First-principles data

r2SCAN+U predicts that Co<sub>2</sub>Pt<sub>3</sub>O<sub>8</sub> [R-3m] has a ΔE<sub>f</sub> of -0.81 eV atom⁻¹. r2SCAN+rVV10 gives ordered InSb<sub>0.25</sub>As<sub>0.75</sub> [Cmcm] a ΔE<sub>f</sub> of -0.23 eV atom⁻¹. r2SCAN gives Mn<sub>3</sub>VN<sub>4</sub> [Pm-3m] a ΔE<sub>f</sub> of -0.73 eV atom⁻¹. PBEsol predicts that RaPdSi [P2<sub>1</sub>3] has a ΔE<sub>f</sub> of -0.67 eV atom⁻¹.